crystal & symmetry & system & functional & remark & result \\
\hline
Fe2CoNiPd4P4 & I-42m & under +2.25% shear between [100] and [001] & WC & - & average DOS within approximately ±0.4 eV of the Fermi level 0.393 states/eV per atom \\
ScInN2 & Pmmn & - & DD-r²SCANH & - & calculated band gap Eg 2.92 eV \\
In6PSb5 & C222 & at 2 GPa & DFT-PBEsol & - & volume 31.6 A^3/atom \\
PSeCl & P3m1 & - & PBEsol+D3 & - & lowest zone-centre optic mode frequency (negative when imaginary) 131.3 cm-1 \\
Cd2Pb2SSe3 & P3m1 & - & DFT-PBEsol & - & formation energy -0.42 eV/atom \\
NbZr3Ti2N6 & P-3m1 & - & DFT (r2SCAN) & - & volume 11.0 A^3/atom \\
Ir3Si2Al & P4/mmm & - & DFT-PBEsol & - & formation energy -0.61 eV/atom \\
anti-CdI2-type dititanium oxide & - & - & DFT (LDA) & - & volume 11.6 A^3/atom \\
Mg4CuAg3Sb4 & P-43m & - & DFT (LDA) & - & volume 21.0 A^3/atom \\
Al2B3N4Sb & Imm2 & - & DFT-PBEsol & - & lowest zone-centre optic mode frequency (negative when imaginary) 66.28 cm-1 \\
AlGeO3 & P-31m & - & DFT (r2SCAN) & - & conduction-band effective mass 0.43 m₀ \\
Ba2AuP & R-3m & - & hybrid DFT (HSE06) & - & calculated min. direct gap 1.300 eV \\
Mg2SnSe4 & I-42m & - & PET-OMat-S (machine-learned potential) & - & Voigt–Reuss–Hill shear modulus 11.02 GPa; polycrystalline Young's modulus (Hill) 28.48 GPa; c11 31.31 GPa; c12 13.34 GPa; c13 21.74 GPa; c33 33.38 GPa \\
Hg5S3Te2 & R3m & - & PET-OMAD-S (machine-learned potential) & - & Voigt–Reuss–Hill shear modulus 12.72 GPa; polycrystalline Young's modulus (Hill) 35.04 GPa; c11 67.25 GPa; c12 37.06 GPa; c13 34.32 GPa; c33 82.36 GPa \\
beta-GaS & P63/mmc & -2.25% uniaxial strain along [0001] & r²SCAN+D3(BJ) & - & strain energy 1.318 meV atom⁻¹; applied uniaxial stress (σ > 0 for tension) -0.761 GPa \\
Ag2Bi2SeSF4 & Amm2 & - & DFT-PBEsol & - & average electronic part of the relative permittivity 5.595; n∞ (orientational average) 2.365 \\
Ni2PdSn & P4/mmm & - & PET-OMat-S (machine-learned potential) & - & volume 14.2 A^3/atom \\
PdPt7Ge2 & Cm & - & DFT (r2SCAN) & doubtful & average DOS within approximately ±0.2 eV of the Fermi level 0.538 states/eV per atom \\
Pb6CdSTe6 & R3m & -0.75% biaxial strain in the (0001) plane & MACE-MPA-0 (machine-learned potential) & - & volume 32.9 A^3/atom \\
MgLuYAl & F-43m & - & DFT (r2SCAN) & - & volume 24.0 A^3/atom \\
HfSc3Ga4Sb4 & I4mm & lattice parameters set to HfTi3Ga4Sb4 values & DFT-PBEsol & without LO-TO splitting & top zone-centre optical mode 314 cm-1 \\
La2GaAl2Ge & P-6m2 & under biaxial strain of +1% in the (0001) plane & DFT (r2SCAN) & - & volume 24.4 A^3/atom \\
PbN3Cl & P21/m & - & LAK & doubtful: it includes the strain energy of another functional's geometry & formation energy -0.27 eV/atom \\
CsScCdF6 & P312 & - & hybrid DFT (HSE06) & - & formation energy -3.30 eV/atom \\